BaAgIn2Ge in I4mm, #107
functional: r²SCAN
absorptive part of the interband relative permittivity at 3 eV: 15
absorptive part of the interband relative permittivity at 5 eV: 4.2